| crystal | system | theory | remark | result |
|---|---|---|---|---|
| a-InGaO (In:Ga = 2:1) | O atom (bonded to 2 In and 2 Ga at 1.92 to 2.52 Å), defect-free, melt-quenched sample 6 | HSE06 on r2SCAN geometries | such values missed their lab check; a learned potential made the glass | oxygen-17 quadrupolar coupling C_Q 3.09 MHz |
| amorphous phase of In-Ga-Zn-O with 1:3:2 cation stoichiometry | O atom (bonded to 2 Ga and 2 Zn; 3.47 Å from the defect) at an O vacancy holding one H (charge +1; as H on metal; the missing O was bonded to 2 Ga and 2 Zn; nearest metals Zn at 1.7 Å, Ga at 1.9 Å, Ga at 2.3 Å, Zn at 2.4 Å and Ga at 3.4 Å) | HSE06 on r2SCAN geometries | such values missed their lab check; a learned potential made the glass | oxygen-17 quadrupolar coupling C_Q 2.78 MHz |
| a-GaZnO (Ga:Zn = 5:1) | O atom (bonded to 2 Ga and 1 Zn; 2.80 Å from the defect) at an O vacancy (charge 0; the missing O was bonded to 2 Ga and 1 Zn; nearest metals Ga at 1.6 Å, Ga at 1.6 Å, Zn at 2.3 Å, Ga at 2.9 Å and Ga at 3.2 Å) | LAK on r2SCAN geometries | such values missed their lab check; a learned potential made the glass | oxygen-17 quadrupolar coupling C_Q 4.57 MHz |
| amorphous In-Ga oxide (In:Ga = 3:1) | O atom (bonded to 3 In at 2.06 to 2.14 Å), defect-free, quenched sample 7 | HSE06 on r2SCAN geometries | such values missed their lab check; a learned potential made the glass | oxygen-17 quadrupolar coupling C_Q 4.67 MHz |
| amorphous phase of In-Ga-Zn-O with 1:1:4 cation stoichiometry | O atom (bonded to 2 In, 1 Ga and 1 Zn; 3.96 Å from the defect) at an O vacancy holding one H (charge -1; as H on metal; the missing O was bonded to 1 In and 2 Zn; nearest metals Zn at 1.6 Å, Zn at 1.8 Å, In at 1.8 Å, In at 2.8 Å and Zn at 2.8 Å) | r2SCAN meta-GGA | such values missed their lab check; a learned potential made the glass; metals trap two of the electrons, and in HSE06 such forms are almost never as stable as charge +1 | oxygen-17 quadrupolar coupling C_Q -2.33 MHz; asymmetry parameter of the nuclear quadrupole interaction 0.67 |
| a-GaZnO (Ga:Zn = 1:2) | O atom (neighbours Zn at 1.95 Å (which has 4 O), Zn at 2.00 Å (4 O), Ga at 2.04 Å (4 O), Zn at 2.05 Å (4 O); 2.57 Å from the defect) at interstitial H (charge -1; as H on metal; nearest metals Ga at 1.7 Å, Zn at 1.7 Å, Ga at 2.6 Å, Zn at 2.9 Å and Zn at 3.3 Å) | r2SCAN meta-GGA | such values missed their lab check; a learned potential made the glass; usually not the lowest form at this charge | oxygen-17 quadrupolar coupling C_Q 2.87 MHz; asymmetry parameter of the nuclear quadrupole interaction 0.36 |
| a-GaZnO (Ga:Zn = 1:1) | O atom (bonded to 1 Ga and 3 Zn; 3.41 Å from the defect) at interstitial H (charge -1; as H on metal; nearest metals Zn at 1.7 Å, Zn at 1.7 Å, Zn at 3.2 Å, Ga at 3.3 Å and Ga at 3.3 Å) | r2SCAN meta-GGA | such values missed their lab check; a learned potential made the glass; usually not the lowest form at this charge | oxygen-17 quadrupolar coupling C_Q -2.72 MHz; asymmetry parameter of the nuclear quadrupole interaction 0.76 |
| amorphous In-Ga oxide (In:Ga = 1:5) | O atom (neighbours Ga at 1.83 Å (which has 4 O), Ga at 1.89 Å (4 O), Ga at 2.14 Å (5 O); 1.45 Å from the defect) at an O vacancy (charge +2; the missing O was bonded to 1 In and 2 Ga; nearest metals Ga at 1.7 Å, Ga at 2.3 Å, In at 2.5 Å, Ga at 3.0 Å and Ga at 3.2 Å) | LAK on r2SCAN geometries | such values missed their lab check; a learned potential made the glass | oxygen-17 quadrupolar coupling C_Q 5.47 MHz; asymmetry parameter of the nuclear quadrupole interaction 0.78 |
| a-InZnO (In:Zn = 2:1) | O atom (bonded to 2 In and 2 Zn; 1.74 Å from the defect) at interstitial H (charge +1; as a hydroxyl; nearest metals Zn at 2.3 Å, In at 2.6 Å, In at 2.7 Å, In at 2.7 Å and In at 2.8 Å) | LAK on r2SCAN geometries | such values missed their lab check; a learned potential made the glass; the structure isn't a minimum in HSE06 | oxygen-17 quadrupolar coupling C_Q -3.09 MHz |
| amorphous In-Ga-Zn oxide (In:Ga:Zn = 10:1:1) | O atom (bonded to 3 In and 1 Zn at 2.03 to 2.35 Å), defect-free, quenched sample 6 | r2SCAN meta-GGA | such values missed their lab check; a learned potential made the glass | oxygen-17 quadrupolar coupling C_Q 1.48 MHz; asymmetry parameter of the nuclear quadrupole interaction 0.86 |
| amorphous phase of In-Ga-Zn-O with 3:2:1 cation stoichiometry | O atom (bonded to 2 In and 1 Ga; 2.88 Å from the defect) at an O vacancy holding one H (charge +1; as H on metal; the missing O was bonded to 1 In, 1 Ga and 2 Zn; nearest metals Ga at 1.9 Å, Zn at 2.3 Å, In at 2.5 Å, Zn at 2.6 Å and Ga at 3.2 Å) | LAK on r2SCAN geometries | such values missed their lab check; a learned potential made the glass; includes a lasting rearrangement of the glass | oxygen-17 quadrupolar coupling C_Q 3.30 MHz |
| amorphous In-Ga oxide (In:Ga = 1:2) | O atom (bonded to 3 Ga; 3.08 Å from the defect) at an O vacancy with two H 3.5 and 4.1 Å away (charge 0; as two H on metals; the missing O was bonded to 1 In and 2 Ga; the metals nearest to the vacant site are Ga at 2.0 Å, In at 2.0 Å, Ga at 2.3 Å, In at 3.0 Å and In at 3.5 Å) | HSE06 on r2SCAN geometries | such values missed their lab check; a learned potential made the glass | oxygen-17 quadrupolar coupling C_Q 5.35 MHz |